Computed values

formula	symmetry	theory	result
BaZnO2	P63/mmc	DFT-r2SCAN	ΔHf -2.06 eV atom⁻¹
SrIrP	P213	DFT-r2SCAN	mass per unit volume 8.09 g/cm^3; E_compound − E_competing phases -147 meV atom⁻¹; atomisation energy per atom 5.23 eV atom⁻¹; Fermi-level density of states 0.21 per eV per atom